DFT results

When bulk tetragonal (P4mm) PbTiO3 (at -2% biaxial strain in its (001) plane) is calculated with r²SCAN+rVV10 (remark: not checked against measurements), the edge a of its 5-atom cell is 3.801 Å, the edge b of its 5-atom cell is 3.801 Å and the edge c of its 5-atom cell is 4.436 Å.